Within PBE0, magnesium on the hafnium site complexed with carbon on the oxygen site in m-HfO<sub>2</sub> (remark: the host may rearrange around C_O–Mg_Hf(+4); C_O–Mg_Hf(+4) may not be converged; the host may rearrange around C_O(+6); C_O(+6) may not be converged) is found to have an association energy ((C<sub>O</sub>–Mg<sub>Hf</sub>)<sup>4+</sup> from C<sub>O</sub><sup>6+</sup> + Mg<sub>Hf</sub><sup>2-</sup>, positive if bound) of 4.17 eV.